First-principles data

HfO2(001) (monoclinic, hydroxylated, bridging OH at 7.6 nm⁻²), surface O atom (bonded to 2 Hf, and to C of the adsorbate; accepting an H bond from O; 0.1 Å below the adsorbate-free surface's top heavy atom) beside intact adsorbed hexafluoroacetylacetone (enol), adsorbed at an areal density of 0.95/nm² by r2SCAN on r2SCAN+rVV10 geometries (remark: at best metastable, as a reacted form is lower) -> initial-state Bader charge of O (no core hole) -1.23 e, O Bader charge (core-hole state, incl. hole charge) -0.74 e
α-cristobalite SiO2(101) with 4.9 single silanols per nm², band of the Hf-O stretch of OH bonded to Hf (mixed with the bend of OH bonded to Hf; the 2nd highest in wavenumber of 3 such; one mode per cell) at the reacting site before the step Hf-O-H* + AlMe3 → Hf-O-AlMe2* + CH4 (earlier: HfCl4 binds at O-H and loses Cl as HCl, then H2O replaces the grafted group's Cl with OH, releasing HCl (three times)), 1.6 nm² cell by r2SCAN+rVV10 (remark: less sure, as it couples to atoms that were held) -> band composition (share of the assigned motion) 51 %